DFT results

## (111) intermetallic Pt3Au surface in Pm-3m, film 9.3 angstroms in thickness
DFT (PBE) results
electron work function: 5.60 eV

## Al6C3N2 in R-3m, Si substituting for N, 1 in 6
WC results
remark: doubtful: it includes the strain energy of another functional's geometry
substitution energy: 5.59 eV

## MnBi2P2I2 in R-3m, sheet, 2 layers
DFT (LDA) results
highest spin moment of any atom: 4.089 μB

## Ge5Si in Cm, neutral Ge vacancy (VGe) (next to 2 Ge and 2 Si), Si-rich limit, 30-atom supercell
DFT (PBE) results
formation energy E_f: 2.98 eV